Calculated properties

Task: estimate the GGA-PBEsol result for gallium grain-boundary diffusion along the CSL Σ5 (310)[001] symmetric tilt boundary in face-centred cubic rhodium (remark: the same calculation in r2SCAN missed its lab check; may depend on the cell's width).
Answer: migration barrier of the Ga interstitial or interstitialcy (along [001]) 1.60 eV